amorphous InGaZnO<sub>4</sub>, In atom (neighbours O at 2.14, 2.16, 2.19, 2.20 and 2.20 Å; H at 1.92 Å; nearest metal In at 3.12 Å; 1.92 Å from the defect) at an O vacancy holding one H (charge -1; as H on metal; the missing O was bonded to 3 In and 1 Ga; nearest metals In at 2.1 Å, In at 2.3 Å, Ga at 2.4 Å, In at 2.6 Å and Ga at 3.7 Å) / DFT (r2SCAN) (remark: such values missed their lab check, which had only other elements; a learned potential made the glass; metals trap two of the electrons, and in HSE06 such forms are almost never as stable as charge +1) / ¹¹⁵In C_Q 93 MHz / EFG tensor asymmetry 0.67